{"formula": "Mg4Pd3Au2", "sg": "#12", "xc": "r2SCAN", "plasma frequency [eV]": 6.31, "root-mean-square Fermi velocity [×10⁵ m/s]": 9.49, "bulk resistivity × electron mean free path [×10⁻¹⁶ Ω m²]": 12.1, "lowest Drude plasma frequency [eV]": 5.93, "largest principal value of ωp [eV]": 6.71, "resistivity × MFP along the best axis [×10⁻¹⁶ Ω m²]": 11.0}